Simulation summary

| Formula | System | Functional | Remark | Quadrupole coupling C_Q of ¹⁷O [MHz] |
|---|---|---|---|---|
| low-density amorphous InGaZnO4 (5.53 g/cm³) | O atom (bonded to 2 In and 2 Zn; 3.37 Å from the defect) at an O vacancy (charge +2; the missing O was bonded to 3 In and 1 Ga; nearest metals In at 1.7 Å, Ga at 2.5 Å, In at 2.5 Å, In at 2.6 Å and Zn at 3.0 Å) | HSE06 on r2SCAN geometries | such values missed their lab check; a learned potential made the glass; includes a lasting rearrangement of the glass; the sign means little, as η is near 1 | -2.42 |